First-principles data

SevenNet-0 (machine-learned potential) run on KCo2SbAs [I4mm] finished: elastic constant C44 = 15.59 GPa
PET-OMat-S (machine-learned potential) run on Fe5Ni2 [C2/m], (100) surface, 8.2 Å film finished: surface energy per unit area = 2.32 J/m²